When Cu2Hg5Ti4Te6S2 [P-3m1] is calculated with r²SCAN (remark: the magnetic order is undecided), the site magnetic moment (max.) is 0.84 Bohr magnetons, the μ_0M is 0.00 T, the absolute value of the spin polarization at E_F is 46 % and the E(lowest non-FM order) − E(FM) is -1.3 meV per magnetic atom.

We ran r²SCAN on a Ca3LaFe8As8(0 0 1) slab [No. 12] and found that its H adsorption energy (r2SCAN) is 0.22 eV, its *CO adsorption energy ΔE from r2SCAN is -0.25 eV and its difference in adsorption energy (H minus CO) at the r2SCAN level is 0.47 eV.

When CrSnAsO6 [No. 102] is calculated with HSE (remark: the magnetic order is undecided), the net spin moment is 0.00 μ_B/atom.

When Ag12TcAs3Se16 [Cm] is calculated with r²SCAN+rVV10, the atomic volume is 24.6 Å³/atom.

When a Ni6GeB2(1 1 1) slab [No. 71] (without spin polarization) is calculated with r²SCAN, the specific surface energy is 1.84 J/m2.

We ran r²SCAN on BiHf8Zr7O32 [No. 8] and found that its atomic volume is 11.4 Å³/atom.

We ran r²SCAN on LuAl(BO3)2 [No. 148] and found that its enthalpy of formation is -3.14 eV/atom.

We ran r²SCAN on CsRuIr2As3 [No. 22] and found that its K_0 is 40 GPa.

When a LuScO2(11-23) slab [No. 166] is calculated with r²SCAN, the specific surface energy is 1.27 J/m2.

When Cu3MgO4 [No. 84] is calculated with r²SCAN+U, the mass per unit volume is 5.74 g/cm³ and the formation energy ΔE_cp relative to the most competing phases is 95 meV atom⁻¹.

We ran r²SCAN on TiB3O6 [No. 15] and found that its K_0 is 126 GPa.

When CaMgAl2Te2S3 [No. 156] is calculated with HSE, the computed band gap is 3.02 eV.

When K4Te2S [P42/mcm] is calculated with r²SCAN, the computed band gap is 1.30 eV.

We ran r²SCAN on Cu2V2Mo7S18 [C2/m] and found that its K_0 is 68 GPa.

When Y5Sn4 [No. 62] is calculated with r²SCAN, the net spin moment is 0.00 μ_B/atom.

When Zr16Co2As17 [No. 164] is calculated with r²SCAN, the modulus of rigidity is 69 GPa and the Young modulus is 176 GPa.